| formula | space group | system | theory | average lattice thermal conductivity at 300 K (r2SCAN+U) [W m⁻¹ K⁻¹] | minimum over directions of the lattice thermal conductivity κ_l at 300 K from Boltzmann transport using r2SCAN with a Hubbard U correction [W m⁻¹ K⁻¹] | lattice thermal conductivity anisotropy κ_max/κ_min at 300 K (r2SCAN+U, BTE) | r2SCAN+U BTE mode-averaged phonon linewidth normalized by frequency at 300 K [%] | proportion of κ_lat due to intermode phonon tunnelling at 300 K (Boltzmann transport, r²SCAN+U) [%] |
|---|---|---|---|---|---|---|---|---|
| Cu2 Hg1 O4 Rb4 | C2/m, #12 | temperature: 300 | Boltzmann equation in r2SCAN+U | 0.70 | 0.57 | 1.41 | 5.80 | 32.00 |
| nickel(IV) oxide | Fd3̄m, #227 | temperature: 300 | Boltzmann equation in r2SCAN+U | 96.0 | 96.00 | 1.00 | 0.16 | 0.61 |